Simulation summary

Q: What does HSE06+D3(BJ) give for a neutral molybdenum vacancy (next to 2 S, 2 Se and 2 Te) in Mo3S3Se2Te (space group No. 1) (calculated in a cell of 36 atoms)?
A: The theoretical gap between the highest occupied and lowest unoccupied levels is 0.365 eV, the total spin magnetic moment of the cell is 2 μ_B and the highest spin magnetic moment among all atomic sites is 0.366 μ_B.